Computed values

With r2SCAN + one-dimensional multiphonon theory with HSE06 coupling, we obtain for the Sc–C complex (Sc_Si–C_i) in 4H-silicon carbide (on the quasi-cubic site of Si, net spin 0 μB at charge +3 and 1 μB at charge +2) (remark: the same atoms are lower as another defect; one charge is never the lowest (negative U); an unsure charge correction; one charge would lose its carrier to a band; the repulsion is overstated; such values missed their lab check badly, and real capture can be far faster) a direct multiphonon capture cross-section at 300 K (hole capture at charge +2) of 4.2e-23 cm².
Calculations on antisite Sb on the Ga sublattice (SbGa) in zinc-blende gallium antimonide (net spin 1 μB at charge +1 and 0 μB at charge 0) with HISS + one-dimensional multiphonon theory with HSE06 coupling (remark: such values missed their lab check badly, and real capture can be far faster) yield a direct multiphonon capture cross-section at 300 K (electron capture at charge +1) of 6.2e-16 cm².
With HISS + one-dimensional multiphonon theory with HSE06 coupling, we obtain for a Hf-for-Ga substitution (HfGa) in 3C-gallium(III) phosphide (net spin 0 μB at charge +1 and 1 μB at charge 0) (remark: from an extrapolated curve; other routes probably dominate; such values missed their lab check badly, and real capture can be far faster) a direct multiphonon capture cross-section at 300 K (electron capture at charge +1) of 6.9e-24 cm².
Calculations on a Cl-for-As substitution (ClAs) in zinc-blende gallium(III) arsenide (F-43m) (net spin 0 μB at charge +2 and 1 μB at charge +1) with HSE06 + one-dimensional multiphonon theory (remark: one charge is never the lowest (negative U); from an extrapolated curve; such values missed their lab check badly, and real capture can be far faster) yield a direct multiphonon capture cross-section at 300 K (hole capture at charge +1) of 1.4e-19 cm², a direct multiphonon capture cross-section at 150 K (hole capture at charge +1) of 1.4e-22 cm², a direct multiphonon capture cross-section at 450 K (hole capture at charge +1) of 2.5e-18 cm², a direct multiphonon capture coefficient at 300 K (hole capture at charge +1) of 2.1e-12 cm³/s and an activation energy of the capture cross-section near 300 K (hole capture at charge +1) of 0.21 eV.
Calculations on a Mo-for-Al substitution (MoAl) in sapphire (aluminum oxide) (net spin 3 μB at charge 0 and 2 μB at charge -1) with DD-r2SCAN + one-dimensional multiphonon theory with HSE06 coupling (remark: the carrier changes its orbital on the way; from an extrapolated curve; such values missed their lab check badly, and real capture can be far faster) yield a direct multiphonon capture cross-section at 300 K (electron capture at charge 0) of 1.1e-18 cm².
With DD-r2SCAN + one-dimensional multiphonon theory with HSE06 coupling, we obtain for a N-for-O substitution (NO) in monoclinic zirconium dioxide (on the O site with 3 Zr neighbours at a mean 2.09 Å, net spin 0 μB at charge +3 and 1 μB at charge +2, in a metastable form at charge +2) (remark: one charge is never the lowest (negative U); the spin is unsure; a lower electronic state was found; the carrier changes its orbital on the way; one vibration describes it poorly; from an extrapolated curve; near or past the s-wave limit, so it only shows fast capture; such values missed their lab check badly, and real capture can be far faster) a direct multiphonon capture cross-section at 300 K (electron capture at charge +3) of 7e-13 cm².
With DD-r2SCAN + one-dimensional multiphonon theory with HSE06 coupling, we obtain for a Sr-for-Ga substitution (SrGa) in beta-gallium(III) oxide (C2/m) (on the Ga site with 6 O neighbours at a mean 2.00 Å, net spin 1 μB at charge 0 and 0 μB at charge -1) (remark: the same atoms are lower as another defect; the host also self-traps holes; from an extrapolated curve; near or past the s-wave limit, so it only shows fast capture; such values missed their lab check badly, and real capture can be far faster) a direct multiphonon capture cross-section at 300 K (hole capture at charge -1) of 3.2e-14 cm².
With HSE06 + one-dimensional multiphonon theory, we obtain for the Ga–vacancy complex (GaAl–VN) in w-aluminum nitride (net spin 0 μB at charge -1 and 1 μB at charge -2, in a metastable form at charge -1) (remark: a lower electronic state was found; the carrier changes its orbital on the way; other routes probably dominate; such values missed their lab check badly, and real capture can be far faster) a direct multiphonon capture cross-section at 300 K (electron capture at charge -1) of 2.5e-20 cm², a direct multiphonon capture cross-section at 150 K (electron capture at charge -1) of 2.7e-21 cm², a direct multiphonon capture cross-section at 450 K (electron capture at charge -1) of 6.8e-20 cm², a direct multiphonon capture coefficient at 300 K (electron capture at charge -1) of 5.2e-13 cm³/s and an activation energy of the capture cross-section near 300 K (electron capture at charge -1) of 0.07 eV.